Computed values

According to r2SCAN, Ba2PtNi3 in R-3m (-1% uniaxial strain along [0001]) has a strain averaged over the two transverse directions of 0.385 %.
According to r2SCAN, SrCaCu2As2 in P-3m1 (uniaxial [0001] strain of +1.5%) has a strain averaged over the two transverse directions of -0.219 %.
At the r2SCAN level, Hf3Ta2WN6 in P3m1 (uniaxial [11-20] strain of -3%) shows a strain averaged over the two transverse directions of 0.787 %.
At the r2SCAN level, D019 Ti3Sn in P63/mmc (+1.5% uniaxial strain along [0001]) shows a strain averaged over the two transverse directions of -0.339 %.
At the PBEsol level, Ir3Co in I4/mmm (+1% uniaxial strain along [001]) shows a strain averaged over the two transverse directions of -0.299 %.
At the PBEsol level, Hf5Mn4Cu in P4/mmm (uniaxial [110] strain of +1.2%) shows a strain averaged over the two transverse directions of -0.430 %.
According to r2SCAN, H-phase Ti2AlC (uniaxial [0001] strain of +2%) has a strain averaged over the two transverse directions of -0.293 %.
According to r2SCAN, Ta3Cr2Mo4 in P-3m1 (+1.5% uniaxial strain along [1-100]) has a strain averaged over the two transverse directions of -0.516 %.
According to r2SCAN, GaAl2P3 in P3m1 (uniaxial [0001] strain of -0.8%) has a strain averaged over the two transverse directions of 0.158 %.
At the PBEsol level, Y4Rh2Co2BC in I4/mmm (uniaxial [001] strain of -1.5%) shows a strain averaged over the two transverse directions of 0.353 %.
At the HSE06 level, ZrSnS4 in P-4m2 (uniaxial [001] strain of -1%) shows a strain averaged over the two transverse directions of 0.296 %.
At the r2SCAN level, YNiCuZn in R3m (+2% uniaxial strain along [11-20]) shows a strain averaged over the two transverse directions of -0.673 %.
At the r2SCAN level, CuBeSe2 in I-42d (uniaxial [110] strain of -0.5%) shows a strain averaged over the two transverse directions of 0.176 %.
At the r2SCAN level, SrAg2AuGa4 in I4/mmm (uniaxial [001] strain of +1.2%) shows a strain averaged over the two transverse directions of -0.549 %.
At the r2SCAN level, Zr2Co2Sn in P4/mbm (-1.5% uniaxial strain along [001]) shows a strain averaged over the two transverse directions of 0.550 %.
At the r2SCAN level, IrIn2 in Fddd (uniaxial [100] strain of -0.75%) shows a strain averaged over the two transverse directions of 0.254 %.